DFT results

Crystal; System; Method; Result
B at a subsurface interstitial site of the Co/Si-terminated CoSi2(110) surface; 1.2 B nm⁻², minimum-energy site for 2.15 Å ≤ depth ≤ 4.3 Å; rev-vdW-DF2; "B z-coordinate relative to the top atoms of the clean slab (positive towards vacuum) -2.72 Å; shortest B–Co distance 1.98 Å; shortest B–Si distance 1.99 Å; B Bader charge -0.69 e"
saddle-point configuration for an inward B hop at the Al-terminated Al3Ti(110) surface; θ_B = 1.4 atoms/nm², between the lowest energy minima in the depth ranges 0–2.15 Å and 2.15–5 Å; rev-vdW-DF2; "B z-coordinate relative to the top atoms of the clean slab (positive towards vacuum) -3.14 Å; shortest B–Al distance 1.97 Å; shortest B–Ti distance 2.15 Å; B Bader charge -2.47 e"